{"compound": "isolated Ag adatom on Co(0001)", "method": "RPBE", "remark": "the same calculation in r2SCAN+rVV10 missed its lab check on metal adatoms", "adatom adsorption energy, E_ads = E(slab+atom) − E(slab) − E(atom) [eV]": -1.951}
{"compound": "amorphous In-Ga-Zn oxide (In:Ga:Zn = 1:3:6)", "system": "Ga atom (bonded to 4 O; 3.15 Å from the defect) at an O vacancy holding one H (charge +1; as H on metal; the missing O was bonded to 1 In and 2 Zn; nearest metals Zn at 1.9 Å, In at 2.1 Å, Zn at 2.4 Å, Zn at 3.0 Å and Zn at 3.0 Å)", "method": "HSE06 on r²SCAN geometries", "remark": "such values missed their lab check; a learned potential made the glass", "⁷¹Ga quadrupolar coupling constant C_Q [MHz]": 11.2}
{"compound": "RuAl", "space_group": "Pm-3m", "system": "randomly distributed Mo_Al substitutional defects, 11.8 defects per 100 lattice sites, i.e. 24% of the Al sublattice", "method": "GGA-PBEsol", "smallest nearest-neighbour separation between molybdenum atoms [angstrom]": 3.00, "closest Mo···Al contact [angstrom]": 2.86, "closest Mo···Ru contact [angstrom]": 2.46, "smallest nearest-neighbour separation between aluminum atoms [angstrom]": 2.90, "closest Al···Ru contact [angstrom]": 2.53, "smallest nearest-neighbour separation between ruthenium atoms [angstrom]": 2.94}
{"compound": "a shorted capacitor of polar (Pca21) HfO2 (001) between SrO-ended SrVO3(001) electrodes", "system": "8 cation planes thick, cubic perovskite SrVO3 strained to fit the film, abrupt single-domain model, polarization counted from cubic fluorite, planes counted from the interface that the polarization points away from", "method": "r²SCAN+rVV10", "remark": "not checked against measurements; the electrode is strained by up to 7.2%", "cation ⟨q_Bader⟩ in cation layer 1 [e]": 2.60, "cation ⟨q_Bader⟩ in cation layer 2 [e]": 2.66, "cation ⟨q_Bader⟩ in cation layer 3 [e]": 2.66, "cation ⟨q_Bader⟩ in cation layer 4 [e]": 2.66, "cation ⟨q_Bader⟩ in cation layer 5 [e]": 2.66, "cation ⟨q_Bader⟩ in cation layer 6 [e]": 2.66}
{"compound": "cleavage of adsorbed CH3C into adsorbed CH2C and one H adatom on the Si-terminated (021) face of TiSi2 in the C49 structure (lattice constants ordered a < c < b)", "method": "rev-vdW-DF2", "remark": "not checked against measurements", "reaction energy with each species adsorbed separately [eV]": 0.35}
{"compound": "reaction Al(CH3)3* → Al(CH3)2* + CH3* on Al/Ni-terminated NiAl(110) precovered with 1.2 acac per nm²", "system": "1.64 nm² cell, acac: acetylacetonate", "method": "rev-vdW-DF2", "remark": "this method missed its lab check on clean surfaces' barriers; the clean surface's cell may differ in width", "difference in gas-referenced transition-state energy between the covered and clean surfaces (covered − clean) [eV]": -0.08}
{"compound": "removal of one oxygen atom from an isolated POCl molecule to leave PCl", "method": "CCSD(T)//ωB97X-D3(BJ)", "remark": "not checked against measurements", "BDE(0 K) [eV]": 6.49}
{"compound": "β-Si3N4(0001) with surface densities of 6.0 OH/nm² and 6.0 NH/nm²", "system": "etch step (*N)2(*NH)SiF + HF(g) + H2O(g) → (*N)(*NH)SiF2 + *NH + H2O(g) (HF breaking the Si-N back bond (to *N), with H2O as the proton's relay), simulation cell with a 1.50 nm² cross-section parallel to the surface", "method": "HSE06-D3(BJ)//r²SCAN+rVV10", "remark": "not checked against measurements; a better way to the gas may need less; the surface is metastable, as it has a lower form", "E_des of the gaseous product [eV]": 0.49}
{"compound": "neutral Cl atom interacting with a neutral Sc atom in vacuum", "system": "lowest potential curve found, separated-atom asymptote set to zero", "method": "scalar-relativistic PBE0", "remark": "not checked against measurements", "potential energy of interaction with the atoms 1.6 Å apart [eV]": 2.845, "potential energy of interaction with the atoms 1.8 Å apart [eV]": -2.039, "potential energy of interaction with the atoms 2 Å apart [eV]": -3.981}
{"compound": "amorphous phase of In-Ga-Zn-O with 1:3:2 cation stoichiometry", "system": "Zn atom (neighbours O at 1.92, 1.96, 2.03 and 2.49 Å; nearest metal Ga at 2.82 Å; 1.78 Å from the defect) at an O vacancy (charge +1; the missing O was bonded to 1 In, 1 Ga and 2 Zn; nearest metals Ga at 1.6 Å, Zn at 1.8 Å, In at 2.6 Å, Zn at 2.8 Å and Ga at 3.4 Å)", "method": "HSE06 on r²SCAN geometries", "remark": "not checked against measurements; a learned potential made the glass; the isotropic part lacks core polarization; this form is never the stable one in HSE06", "isotropic ⁶⁷Zn hyperfine coupling constant [MHz]": 82.2, "principal value of A(⁶⁷Zn) with the smallest magnitude [MHz]": 76.5, "⁶⁷Zn HFC tensor principal value of intermediate magnitude [MHz]": 78.0, "largest-magnitude principal value of the ⁶⁷Zn hyperfine tensor [MHz]": 92.2}
{"compound": "clean W(110)", "system": "reaction BuPO3H2 → C4H10O3P* + H* (by C-H scission; BuPO3H2 = butylphosphonic acid), cell footprint 1.13 nm²", "method": "RPBE//r²SCAN+rVV10", "remark": "not checked against measurements", "energy change from isolated reactants to adsorbed products, surface annealed [eV]": -0.47}
{"compound": "cleavage of hydrogen from surface-bound CH2NH2, with CH2NH and H both staying adsorbed, on tetragonal WSi2(112) terminated by silicon", "method": "harmonic transition-state theory on rev-vdW-DF2", "remark": "this method missed its lab check on barriers", "lg(k_fwd/s⁻¹) at 200 °C": 3.8, "lg(k_fwd/s⁻¹) at 300 °C": 5.4, "lg(k_fwd/s⁻¹) at 400 °C": 6.5, "log10 of the reverse rate coefficient in s⁻¹ per surface site at 300 °C, for unit coverages of the reacting species": 1.6}